Computed values

We ran CCSD(T)//ωB97X-D3(BJ) on the gas-phase dissociative electron attachment e⁻ + GaMe(tBu) → Ga(tBu) + CH3⁻ (remark: not checked against measurements) and found that its thermochemical threshold at 0 K is 1.38 eV.

We ran r2SCAN-D4//ωB97X-D3(BJ) on electron ionization of gaseous BH3(AsH3) with neutral loss of BH3 to leave AsH3⁺ and 2 free electrons (remark: not checked against measurements) and found that its thermochemical threshold at 0 K is 10.48 eV.

We ran ωB97M-V//ωB97X-D3(BJ) on the gas-phase ion-pair formation e⁻ + Si(iPr)F2 → Si(iPr)F⁺ + F⁻ + e⁻ (remark: not checked against measurements) and found that its thermochemical threshold at 0 K is 9.97 eV.

When the gas-phase dissociative electron attachment e⁻ + YCl3(OMe2) → YCl2(OMe2)⁻ (as loosely held pieces) + Cl is calculated with PBE0-D3(BJ)//ωB97X-D3(BJ) (remark: not checked against measurements), the thermochemical threshold at 0 K is 5.06 eV.